According to r²SCAN on r²SCAN+rVV10 geometries, the reaction Si-N + HBr → Si-Br + H-N of one molecule with one Si-N bond in amorphous SiCN:H dielectric whose H atomic fraction is 39% (represented by Si36N22C28H54) (one scissile bond (1.76 Å, chosen for a low TS), attacked Si center bonded to 1 H, 1 N and 2 C, leaving-group N to 3 Si at 112° and 128° to the scissile bond) (remark: the same calculation in r2SCAN+rVV10 missed its lab check on reaction energies; the glass is a bond-switching model) has an E(product) − E(empty glass) − E(free molecule) of 0.27 eV. At the rev-vdW-DF2//r²SCAN+rVV10 level, the reaction Hacac → acac* + H* (by O-H scission, opening one of the surface's Si-N bonds; Hacac = acetylacetone (enol)) on OH- and NH-terminated β-Si3N4(0001) (6.0 OH/nm², 6.0 NH/nm²) (1.50 nm² of surface per supercell) (remark: not checked against measurements; the slab has a lower form) shows an E(adsorbed products) − E(separated reactants) of 0.96 eV. According to optB88-vdW//rev-vdW-DF2, the reaction Ti(CH3CH(CH3)O)* + H* → Ti* + CH3CH(CH3)OH* on N/Ti-terminated TiN(100) (remark: this method puts whole depositions too far uphill) has a ΔE_rxn (species adsorbed separately) of 1.54 eV. At the optB88-vdW//rev-vdW-DF2 level, the reaction Ir(MeCp)(cod)* → Ir(cyclo[C(CH2)CHCHCHCH])(cod)* + H* on Ir(111) (cod: 1,5-cyclooctadiene) (remark: this method puts whole depositions too far uphill) shows a ΔE_rxn (species adsorbed separately) of -2.68 eV.